| Crystal | Space group | Case | Theory | Remark | Result |
|---|---|---|---|---|---|
| Al2SiO5 (amorphous) | - | one Ne atom, site of lowest insertion energy in one supercell, nearest atom of the unperturbed glass 2.49 Å from its center, tightest contact Ne–O 2.69 Å, thermal motion neglected | r2SCAN+rVV10 | a learned potential made the glass; bonds of the glass change; counted from a lower form of the glass | Bader charge of Ne -0.03 e; largest displacement of an atom of the glass 0.66 Å; strain energy of the glass 0.03 eV |
| monoclinic ZrO2(010) between TiN(001) electrodes with 5.5 more O per nm² | - | O atom (bonded to 3 Zr at 2.02 to 2.12 Å; 3.5 Å from the defect's centre; 4.2 Å into the monoclinic ZrO2(010) from the electrode's outer plane) at interstitial F (2.1 Å into the monoclinic ZrO2(010) from the electrode's outer plane) in a stack | PBEsol ΔSCF on r2SCAN geometries | atoms' shifts narrowly missed their lab check; one small model of the interface; includes a wider rearrangement of the stack | core-level O 1s binding-energy shift (relative to the same atom without the defect) 0.30 eV; initial-state part of the O 1s shift (relative to the same atom without the defect) 0.24 eV; final-state (screening) part of the O 1s shift (relative to the same atom without the defect) 0.06 eV |
| polar orthorhombic (Pca21) Hf0.5Zr0.5O2 with Al on 3.12% of the cation sites and P on 3.12% of the cation sites | - | stress-free, one quasi-random Hf15Zr15AlPO64 cell, single domain, axis 1 the long one and 3 along the polarization as counted from fluorite | DFT (LDA) | not checked against measurements; uncertain, as one strain is very soft | piezoelectric constant d33 -2.4 pm/V; piezoelectric constant d31 -1.5 pm/V; piezoelectric constant d32 -2.1 pm/V; piezoelectric constant d15 -2.2 pm/V; piezoelectric constant d24 9.3 pm/V |
| Ga3AlP4 | P-43m | Er on Al's site, an ordered alloy | DD-RSH-CAM | - | distance from the Er atom to its nearest neighbour, P (charge 0) 2.62 Å; displacement of the Er atom from the lattice site (charge 0) 0.03 Å |
| reaction Rh(CH2CHCHCH2)(Cp)* + O* → Rh(CH2CHCHCH)(Cp)* + OH* on Rh(111) precovered with 10.2 O per nm² | - | surface cell area 1.57 nm² | r2SCAN+rVV10//rev-vdW-DF2 | the same calculation in rev-vdW-DF2 missed its lab check on clean surfaces' barriers; only an estimate, as no saddle converged; the slab's lower magnetic state isn't used; the clean surface's cell may differ in width; it binds differently on the clean surface | energy of the transition state less that on the clean surface, both relative to the gas 2.40 eV |
| AlN(10-10) passivated with one OH group on every outermost Al and one H atom on every outermost N | - | band of the symmetric C-H stretch of CH3 bonded to N (5 modes per cell) at the reacting site after the step O-H* + Hf(NMe2)4 → O-Hf(NMe2)3* + HNMe2, cell area 0.9 nm² | DFT-PBEsol | not checked against measurements; the product may have lower forms | infrared intensity (per cell, field normal to the surface) 50 km/mol |
| Cl diffusion along the Σ5 (001) twist grain boundary in fcc Cu | - | - | DFT-PBEsol | the same calculation in r2SCAN missed its lab check | migration barrier of the pair of substitutional Cl and a vacancy on Cu sites (along [310]) 0.87 eV; migration barrier of the pair of substitutional Cl and a vacancy on Cu sites (along [-130]) 0.87 eV |
| amorphous oxide of Ga and Zn in the atomic ratio 5:1 | - | Ga atom (bonded to 4 O; 3.06 Å from the defect) at an O vacancy holding two H (charge +2; as one H on metal and a hydroxyl; the missing O was bonded to 2 Ga and 1 Zn; nearest metals Ga at 1.8 Å, Ga at 2.1 Å, Zn at 2.5 Å, Ga at 2.9 Å and Ga at 3.1 Å) | HSE06 on r2SCAN geometries | such values missed their lab check; a learned potential made the glass | quadrupole coupling C_Q of ⁷¹Ga -8.8 MHz |